Calculations on the Al adatom on Al-terminated L12 Al3Zr(110) (most stable termination, unreconstructed) with PBEsol + transition-state theory with r²SCAN vibrations (remark: the same calculation in r2SCAN missed its lab check on pure metals' adatoms) yield a log10 of the defect diffusivity along [001] in cm²/s at 300 °C of -9.0, a common logarithm of the surface mass-transport product δD (cm³/s) for diffusion along [001] in stoichiometric material at 100 °C of -26.4, a common logarithm of the surface mass-transport product δD (cm³/s) for diffusion along [001] in stoichiometric material at 300 °C of -20.6 and a common logarithm of the surface mass-transport product δD (cm³/s) for diffusion along [001] in stoichiometric material at 400 °C of -19.0.
With PBEsol + transition-state theory with r²SCAN vibrations, we obtain for an adsorbed Ti atom on the Si termination of C54 TiSi2(111) (top atoms shifted to the lowest form found in the cut's own cell, with a the shortest axis and c the longest) (remark: the same calculation in r2SCAN missed its lab check on pure metals' adatoms; a lower path may exist; the path runs obliquely to this direction) a log10 of the defect diffusivity along [-110] in cm²/s at 300 °C of -18.7, a common logarithm of the surface mass-transport product δD (cm³/s) for diffusion along [-110] in stoichiometric material at 100 °C of -46.6, a common logarithm of the surface mass-transport product δD (cm³/s) for diffusion along [-110] in stoichiometric material at 300 °C of -34.2 and a common logarithm of the surface mass-transport product δD (cm³/s) for diffusion along [-110] in stoichiometric material at 400 °C of -30.8.
With PBEsol + transition-state theory with r²SCAN vibrations, we obtain for the Mo vacancy on bcc Mo(321) (ideal cut) (remark: the same calculation in r2SCAN missed its lab check on pure metals' adatoms) a log10 of the defect diffusivity along [-111] in cm²/s at 300 °C of -11.1, a log₁₀ δD (surface mass transport, cm³/s, 100 °C, along [-111]) of -31.5, a log₁₀ δD (surface mass transport, cm³/s, 300 °C, along [-111]) of -23.8 and a log₁₀ δD (surface mass transport, cm³/s, 400 °C, along [-111]) of -21.7.
Calculations on a missing Si atom (v_Si) in orthorhombic ScSi (#63) with RPBE + transition-state theory with r²SCAN vibrations (remark: the same calculation in r2SCAN missed its lab check on diffusion in compounds) yield a log10(D_defect,c / cm² s⁻¹) at 300 °C of -7.6.
Calculations on Al vacancy in HfAl (Cmcm) with PBEsol + transition-state theory with r²SCAN vibrations (remark: the same calculation in r2SCAN missed its lab check on diffusion in compounds) yield a log10(D_defect,c / cm² s⁻¹) at 300 °C of -9.9.
Calculations on the Cu vacancy on Al-terminated C2/m CuAl(11-1) (surface atoms displaced to the most stable 1×1 structure found, β = 125° setting) with r²SCAN + transition-state theory with r²SCAN vibrations (remark: this method missed its lab check on pure metals' adatoms; a lower path may exist; another, rearranged cut of this plane is lower; this form of the face wouldn't be stable in equilibrium) yield a log10 of the single-defect diffusivity transverse to [1-10] in cm² s⁻¹ at 300 °C of -16.4.
Calculations on the Zr adatom on Si/Zr-terminated C49 ZrSi2(001) (ideal cut) with PBEsol + transition-state theory with r²SCAN vibrations (remark: the same calculation in r2SCAN missed its lab check on pure metals' adatoms; its lowest form is Zr on Si's site plus Si adatom; a lower path may exist; uses lower magnetic states in which it wasn't relaxed; this ideal face wouldn't be stable in equilibrium) yield a log10 of the defect diffusivity along [100] in cm²/s at 300 °C of -13.5, a common logarithm of the surface mass-transport product δD (cm³/s) for diffusion along [100] in stoichiometric material at 100 °C of -52.8, a common logarithm of the surface mass-transport product δD (cm³/s) for diffusion along [100] in stoichiometric material at 300 °C of -37.8 and a common logarithm of the surface mass-transport product δD (cm³/s) for diffusion along [100] in stoichiometric material at 400 °C of -33.6.
Calculations on a missing Al atom (v_Al) in tetragonal Os2Al3 (#139) with RPBE + transition-state theory with r²SCAN vibrations (remark: the same calculation in r2SCAN missed its lab check on diffusion in compounds; uses lower magnetic states in which it wasn't relaxed) yield a log10(D_defect,c / cm² s⁻¹) at 300 °C of -18.6.
Calculations on Co-Si divacancy in CoSi2 (Fm-3m) with PBEsol + transition-state theory with r²SCAN vibrations (remark: the same calculation in r2SCAN missed its lab check on diffusion in compounds; the vibrations may not be converged with the k-points; the vibrations' electronic state is unsure) yield a log10 D_d (D_d in cm²/s, diffusivity of the defect itself, T = 300 °C) of -11.2.
Calculations on a missing Mo atom (v_Mo) in monoclinic Al8Mo3 (#12) (unit cell angle β = 101°) with r²SCAN + transition-state theory with r²SCAN vibrations (remark: this method missed its lab check on diffusion in compounds; a lower path may exist; uses lower magnetic states in which it wasn't relaxed; the path runs obliquely to this direction) yield a log10 D_d ∥ a (defect diffusivity in cm²/s, T = 300 °C) of -39.8.
Calculations on a missing Ca atom (v_Ca) in orthorhombic CaSi (#63) with PBEsol + transition-state theory with r²SCAN vibrations (remark: the same calculation in r2SCAN missed its lab check on diffusion in compounds) yield a log10 D_d ∥ a (defect diffusivity in cm²/s, T = 300 °C) of -12.5.
With PBEsol + transition-state theory with r²SCAN vibrations, we obtain for Al-Re divacancy in Al6Re (Cmcm) (remark: the same calculation in r2SCAN missed its lab check on diffusion in compounds; a lower path may exist; may depend on the cell's size) a log10(D_defect,b / cm² s⁻¹) at 300 °C of -31.6.
With PBEsol + transition-state theory with r²SCAN vibrations, we obtain for a single Si adatom on the Pd/Si-terminated surface of the Fe2P-type Pd2Si(11-21) slab (surface atoms displaced to the lowest-energy structure found in the as-cut cell) (remark: the same calculation in r2SCAN missed its lab check on pure metals' adatoms; the vibrations may not be converged with the k-points; the crystal distorts easily, so it may depend on the cell; may be far off, as the crystal is nearly unstable; the path runs obliquely to this direction) a log10 of the single-defect diffusivity transverse to [11-2] in cm² s⁻¹ at 300 °C of -7.7, a log10 of the surface mass-transport diffusivity δD (cm³/s) at 100 °C across [11-2], stoichiometric crystal of -31.1, a log10 of the surface mass-transport diffusivity δD (cm³/s) at 300 °C across [11-2], stoichiometric crystal of -23.7 and a log10 of the surface mass-transport diffusivity δD (cm³/s) at 400 °C across [11-2], stoichiometric crystal of -21.7.
With RPBE + transition-state theory with r²SCAN vibrations, we obtain for the Ir adatom on the MnP-type IrSi(010) surface with mixed Ir/Si termination (unreconstructed surface) (remark: the same calculation in r2SCAN missed its lab check on pure metals' adatoms; the perfect crystal would probably distort at 0 K; this ideal face wouldn't be stable in equilibrium; the crystal distorts easily, so it may depend on the cell) a log10 of the defect diffusivity along [100] in cm²/s at 300 °C of -12.6.
Calculations on Y on Al's site paired with one Al vacancy in Al2Y (Fd-3m) with PBEsol + transition-state theory with r²SCAN vibrations (remark: the same calculation in r2SCAN missed its lab check on diffusion in compounds) yield a log10 D_d (D_d in cm²/s, diffusivity of the defect itself, T = 300 °C) of -15.1.
With RPBE + transition-state theory with r²SCAN vibrations, we obtain for a Si self-interstitial (Si_i) in tetragonal Hf2Si (#140) (remark: the same calculation in r2SCAN missed its lab check on diffusion in compounds; a lower path may exist) a log10 of the defect diffusivity in the basal plane in cm²/s at 300 °C of -15.4.
With PBEsol + transition-state theory with r²SCAN vibrations, we obtain for Si vacancy in HfSi2 (Cmcm) (remark: the same calculation in r2SCAN missed its lab check on diffusion in compounds) a log10(D_defect,c / cm² s⁻¹) at 300 °C of -5.9.
Calculations on an Al self-interstitial (Al_i) in hexagonal Al3Y (#194) with r²SCAN + transition-state theory with r²SCAN vibrations (remark: this method missed its lab check on diffusion in compounds) yield a log10 of the defect diffusivity in the basal plane in cm²/s at 300 °C of -3.3.
Calculations on an Y self-interstitial (Y_i) in orthorhombic YSi (#63) with RPBE + transition-state theory with r²SCAN vibrations (remark: the same calculation in r2SCAN missed its lab check on diffusion in compounds) yield a log10 D_d ∥ a (defect diffusivity in cm²/s, T = 300 °C) of -7.2.
Calculations on the Si adatom on Rh-terminated Pnma Rh2Si(100) (most stable termination, unreconstructed) with RPBE + transition-state theory with r²SCAN vibrations (remark: the same calculation in r2SCAN missed its lab check on pure metals' adatoms) yield a log10 of the single-defect diffusivity transverse to [010] in cm² s⁻¹ at 300 °C of -10.9, a log10 of the surface mass-transport diffusivity δD (cm³/s) at 100 °C across [010], stoichiometric crystal of -42.4, a log10 of the surface mass-transport diffusivity δD (cm³/s) at 300 °C across [010], stoichiometric crystal of -30.6 and a log10 of the surface mass-transport diffusivity δD (cm³/s) at 400 °C across [010], stoichiometric crystal of -27.4.
With PBEsol + transition-state theory with r²SCAN vibrations, we obtain for Al on Pt's site paired with one Pt vacancy in Pt2Al3 (P-3m1) (remark: the same calculation in r2SCAN missed its lab check on diffusion in compounds; a lower path may exist) a log10 of the defect diffusivity in the basal plane in cm²/s at 300 °C of -22.0.
Calculations on the zirconium vacancy on the Si/Zr-terminated (001) face of ZrSi in the CrB structure (unreconstructed surface) with r²SCAN + transition-state theory with r²SCAN vibrations (remark: this method missed its lab check on pure metals' adatoms; uses lower magnetic states in which it wasn't relaxed; this ideal face wouldn't be stable in equilibrium) yield a log10 of the defect diffusivity along [100] in cm²/s at 300 °C of -21.5, a common logarithm of the surface mass-transport product δD (cm³/s) for diffusion along [100] in stoichiometric material at 100 °C of -48.6, a common logarithm of the surface mass-transport product δD (cm³/s) for diffusion along [100] in stoichiometric material at 300 °C of -34.7 and a common logarithm of the surface mass-transport product δD (cm³/s) for diffusion along [100] in stoichiometric material at 400 °C of -30.8.
Calculations on interstitial Al in ZrAl (Cmcm) with r²SCAN + transition-state theory with r²SCAN vibrations (remark: this method missed its lab check on diffusion in compounds) yield a log10(D_defect,c / cm² s⁻¹) at 300 °C of -13.6.
With PBEsol + transition-state theory with r²SCAN vibrations, we obtain for Al on Li's site paired with one Li vacancy in LiAl (Fd-3m) (remark: the same calculation in r2SCAN missed its lab check on diffusion in compounds) a log10 D_d (D_d in cm²/s, diffusivity of the defect itself, T = 300 °C) of -4.9.